First-principles data

[r²SCAN] antiperovskite Sc3AlC (space group Pm-3m): interband ε2 (3 eV) = 13, interband ε2 (5 eV) = 8.3
[r²SCAN] V4W3Mo4 (space group I4/mmm): interband ε2 (0.5 eV) = 82, interband ε2 (0.75 eV) = 43, interband ε2 (1 eV) = 39, interband ε2 (1.25 eV) = 37, interband ε2 (1.5 eV) = 32, interband ε2 (2 eV) = 26
[r²SCAN] Fe3Ni4 (space group Immm): interband ε2 (3 eV) = 16, interband ε2 (5 eV) = 5.0
[r²SCAN] GaAlO2 (space group R-3m): interband ε2 (0.5 eV) = 12, interband ε2 (0.75 eV) = 8.5, interband ε2 (1 eV) = 7.4, interband ε2 (1.25 eV) = 7.1, interband ε2 (1.5 eV) = 7.6, interband ε2 (2 eV) = 11
[r²SCAN] ZrRuRhPt (space group Pmmm): interband ε2 (3 eV) = 26, interband ε2 (5 eV) = 12
[r²SCAN] Ba2PtSn (space group P21/m): interband ε2 (3 eV) = 10, interband ε2 (5 eV) = 5.2
[r²SCAN] BaSrPd4In2 (space group P-6m2): interband ε2 (0.5 eV) = 49, interband ε2 (0.75 eV) = 17, interband ε2 (1 eV) = 9.1, interband ε2 (1.25 eV) = 5.8, interband ε2 (1.5 eV) = 4.5, interband ε2 (2 eV) = 7.4
[r²SCAN] ScAlSi (space group P-62m): interband ε2 (0.5 eV) = 49, interband ε2 (0.75 eV) = 52, interband ε2 (1 eV) = 42, interband ε2 (1.25 eV) = 33, interband ε2 (1.5 eV) = 32, interband ε2 (2 eV) = 28
[r²SCAN] FeGeP6 (space group C2/m): interband ε2 (0.5 eV) = 4.3, interband ε2 (0.75 eV) = 3.9, interband ε2 (1 eV) = 8.4, interband ε2 (1.25 eV) = 8.2, interband ε2 (1.5 eV) = 9.1, interband ε2 (2 eV) = 13
[r²SCAN] VAl (space group Cmmm): interband ε2 (0.5 eV) = 26, interband ε2 (0.75 eV) = 29, interband ε2 (1 eV) = 21, interband ε2 (1.25 eV) = 23, interband ε2 (1.5 eV) = 22, interband ε2 (2 eV) = 24
[r²SCAN] CaRh2PdC (space group P4/mmm): interband ε2 (0.5 eV) = 17, interband ε2 (0.75 eV) = 34, interband ε2 (1 eV) = 29, interband ε2 (1.25 eV) = 28, interband ε2 (1.5 eV) = 25, interband ε2 (2 eV) = 21
[r²SCAN] Pd2Pt3Zn3 (space group Immm): interband ε2 (0.5 eV) = 102, interband ε2 (0.75 eV) = 56, interband ε2 (1 eV) = 41, interband ε2 (1.25 eV) = 32, interband ε2 (1.5 eV) = 33, interband ε2 (2 eV) = 27
[r²SCAN] Ba2Pd6InGe (space group C2/m): interband ε2 (0.5 eV) = 39, interband ε2 (0.75 eV) = 33, interband ε2 (1 eV) = 20, interband ε2 (1.25 eV) = 18, interband ε2 (1.5 eV) = 16, interband ε2 (2 eV) = 19
[r²SCAN] CaRh2In5 (space group Immm): interband ε2 (0.5 eV) = 63, interband ε2 (0.75 eV) = 50, interband ε2 (1 eV) = 40, interband ε2 (1.25 eV) = 27, interband ε2 (1.5 eV) = 22, interband ε2 (2 eV) = 18
[r²SCAN] Pd12Ga3Sn (space group P4/mmm): interband ε2 (0.5 eV) = 36, interband ε2 (0.75 eV) = 23, interband ε2 (1 eV) = 22, interband ε2 (1.25 eV) = 30, interband ε2 (1.5 eV) = 35, interband ε2 (2 eV) = 33
[r²SCAN] Sr2AgSn3 (space group Fmmm): interband ε2 (3 eV) = 12, interband ε2 (5 eV) = 4.9
[r²SCAN] MgPtGa6 (space group C2/m): interband ε2 (0.5 eV) = 106, interband ε2 (0.75 eV) = 86, interband ε2 (1 eV) = 60, interband ε2 (1.25 eV) = 43, interband ε2 (1.5 eV) = 34, interband ε2 (2 eV) = 29
[r²SCAN] IrAuB (space group Fddd): interband ε2 (3 eV) = 14, interband ε2 (5 eV) = 8.6
[r²SCAN] Ba2Pd5Ag5 (space group Pmmm): interband ε2 (3 eV) = 9.8, interband ε2 (5 eV) = 4.8
[r²SCAN] TaV2Ga (space group P4/mmm): interband ε2 (3 eV) = 19, interband ε2 (5 eV) = 12
[r²SCAN] Ca2AgIn8 (space group P4/mmm): interband ε2 (3 eV) = 6.8, interband ε2 (5 eV) = 3.9
[r²SCAN] Sc3Se4 (space group Cmmm): interband ε2 (0.5 eV) = 0.47, interband ε2 (0.75 eV) = 0.21, interband ε2 (1 eV) = 0.29, interband ε2 (1.25 eV) = 1.0, interband ε2 (1.5 eV) = 1.2, interband ε2 (2 eV) = 0.52
[r²SCAN] EuRuGa (space group P4/nmm): interband ε2 (3 eV) = 12, interband ε2 (5 eV) = 6.1
[r²SCAN] YNiSi3 (space group I4mm): interband ε2 (3 eV) = 20, interband ε2 (5 eV) = 11